Simulation summary

free-standing ZrO2 slab (parent phase: tetragonal P42/nmc, orientation: (110), cation layers: 6), indexed on a 3.6 × 3.6 × 5.2 Å cell, with 1 × (O replaced by 2 F) on each face per 26 Å² cell
functional: r2SCAN on r2SCAN+rVV10 geometries
remark: not checked against measurements; the bare film is only metastable; it may have no barrier to the lower form; only metastable
ΔE per O → 2 F exchange vs. the bare slab (HF in, H2O out, negative if favorable): -2.645 eV